First-principles data

## NiAl–GaAs(001) interface
r2SCAN with HSE06 band edges results
remark: this method failed a lab check: a barrier's change between two contacts on one III–V crystal; this method failed a lab check: a barrier's change between two nitrides or other such compounds on Si or Ge
n-type barrier height: 0.79 eV
p-type barrier height: 0.44 eV
expt.: NiAl on GaAs: Schottky barrier for electrons = 0.73 eV (n-type)

## Ru(0001) bonded to ZrC(001)
r2SCAN+rVV10 results
W_sep: 3.42 J m⁻²
work of adhesion (lesser of the work of separation and twice the metal surface energy): 3.42 J m⁻²
wetting angle: 87 °
interlayer distance at the interface: 1.56 Å